Computed values

Sc-doped InAs (F-43m, 6.25% of In sites substituted, 1.1×10²¹ cm⁻³), neutral dopant repeated periodically, cell clamped at the dopant-free r2SCAN+rVV10 lattice, SO coupling ignored
functional: HSE06 on r2SCAN geometries
remark: not checked against measurements
electron–dopant coupling strength (RMS matrix element × cell volume, Δk = 1.03 Å⁻¹, 1.19 eV from the CB edge): 96 eV Å³

gas-phase reaction e + Sb(OH)$_{2}$ → OH⁺ + Sb(OH) + 2e
functional: r2SCAN-D4//ωB97X-D3(BJ)
remark: not checked against measurements
thermochemical reaction threshold ΔE(0 K): 16.33 eV